Calculated properties

## rutile GeO₂ (space group P4₂/mnm), Os dopant on a Ge site, charge +1, spin 3/2, about D2h symmetry, nucleus: Ge with 6 O at 1.87 to 1.95 Å, 3.48 Å from the atom with the most spin, mean of 4 alike
HSE06 results
remark: the ground state is unsure; the isotropic part lacks core polarization
isotropic component of the germanium-73 hyperfine tensor: -1.20 MHz
b(⁷³Ge) (hyperfine tensor with A∥ = a + 2b): -0.14 MHz

## diamond-cubic Ge (space group Fd-3m), substitutional Mn, at the measured lattice, charge -1, spin 2, about Cs symmetry, nucleus: Ge with 4 Ge at 2.43 to 2.45 Å, 4.04 Å from the atom with the most spin
PBEsol on HSE06 geometries results
remark: the isotropic part lacks core polarization
isotropic component of the germanium-73 hyperfine tensor: -5.01 MHz
b(⁷³Ge) (hyperfine tensor with A∥ = a + 2b): -0.16 MHz